tetradymite-type Bi2Te2Se (#166), positive charge carriers (holes) by HSE06 + SOC → maximum PF/τ at room temperature 18 ×10¹⁰ W/(m K² s), maximum PF/τ at 600 K 34 ×10¹⁰ W/(m K² s), maximum PF/τ at 900 K 55 ×10¹⁰ W/(m K² s)